Computed values

Within r2SCAN meta-GGA, Ba3 Cr1 O9 Pu2 (P3̄m1) is found to have an atomic volume of 15.1 Å3/atom.
Ca1 Cl6 Cr1 Rb1 (P3̄1c) was studied in r²SCAN+U+rVV10, where its atomic volume equals 29.8 Å3/atom.
Within r²SCAN+U+rVV10, Cl7 Te1 Ti3 (P3m1) is found to have an atomic volume of 25.7 Å3/atom.
Within r2SCAN meta-GGA, Al2 Cu5 Zn1 (I4/mmm) is found to have an atomic volume of 12.4 Å3/atom.